r²SCAN+rVV10 gives an NbOI2-type monolayer of NbOClBr (Cl above, Br below) (relaxed from a polar start) (remark: not checked against measurements) a shortest Nb–O bond length for 6-coordinate Nb of 1.82 Å, a largest Nb–O interatomic distance for Nb with 6 neighbours of 2.05 Å, a shortest Nb–Cl bond length for 6-coordinate Nb of 2.45 Å, a largest Nb–Cl interatomic distance for Nb with 6 neighbours of 2.55 Å, a shortest Nb–Br bond length for 6-coordinate Nb of 2.58 Å and a largest Nb–Br interatomic distance for Nb with 6 neighbours of 2.66 Å.